Computed values

anatase cell of 8 TiO2 units with 2 of its titanium atoms replaced by tin, single SQS, zero stress, space group C2/m | r2SCAN+rVV10 (remark: not checked against measurements) | average length of the bonds to titanium: 1.952 Å | shortest Ti–ligand distance: 1.892 Å | effective coordination number of Ti: 5.9 | maximum displacement of titanium atoms from their ideal sites: 0.07 Å | average length of the bonds to tin: 2.039 Å | shortest Sn–ligand distance: 2.018 Å
gas-phase reaction BH2(NMe2) → BH3 + MeN=CH2 | ωB97M-V//PBE0-D3(BJ) (remark: not checked against measurements) | ΔH_rxn at 298 K: 260.4 kJ mol⁻¹ | ΔG (298 K, 1 bar): 213 kJ mol⁻¹ | ΔG (500 K, 1 bar): 181 kJ mol⁻¹ | ΔG (700 K, 1 bar): 149 kJ mol⁻¹
pair of neutral Tc atoms in vacuum, lowest-energy state found, with respect to the isolated atoms | scalar-relativistic CCSD(T) (remark: not checked against measurements) | pair interaction energy at an interatomic distance of 1 Å: 179.2 eV | pair interaction energy at an interatomic distance of 1.1 Å: 105.9 eV | pair interaction energy at an interatomic distance of 1.2 Å: 61.50 eV | pair interaction energy at an interatomic distance of 1.3 Å: 34.54 eV | pair interaction energy at an interatomic distance of 1.4 Å: 17.91 eV | pair interaction energy at an interatomic distance of 1.6 Å: 2.176 eV
amorphous 3:1:1 indium-gallium-zinc oxide, O atom (bonded to 2 In and 2 Zn; 2.66 Å from the defect) at an O vacancy (charge 0; the missing O was bonded to 1 In and 3 Zn; nearest metals In at 1.2 Å, Zn at 2.0 Å, Zn at 2.4 Å, Zn at 2.8 Å and Zn at 3.3 Å) | LAK on r2SCAN geometries (remark: such values missed their lab check; a learned potential made the glass) | C_Q(¹⁷O): 3.77 MHz